Simulation summary

LuInN₂ (P4/mmm)
functional: MACE-MPA-0 (machine-learned potential)
bulk modulus B0: 179 GPa

skutterudite IrAs₃
functional: r2SCAN meta-GGA
bulk modulus B0: 143 GPa
observed: bulk modulus 150 GPa (skutterudite)

Pd₂NiAg₂Cu₇ (Pmm2)
functional: MACE-MPA-0 (machine-learned potential)
bulk modulus B0: 130 GPa

fluorite-type PtAl₂
functional: GGA-PBEsol
bulk modulus B0: 138 GPa

Sr2ZrHfO6 (C2/m)
functional: SevenNet-0 (machine-learned potential)
bulk modulus B0: 156 GPa

SrCd2F6 (P-3m1)
functional: SevenNet-l3i5 (machine-learned potential)
bulk modulus B0: 85 GPa

wurtzite GaN (P63mc)
functional: GGA-PBEsol
bulk modulus B0: 189 GPa
observed: bulk modulus 210 GPa (wurtzite, Brillouin scattering)

SnSiGe₂O₈ (C2/m), ordering with C2/m symmetry, 33% of pairs unlike
functional: rigid-ion Morse (force field)
bulk modulus B0: 270 GPa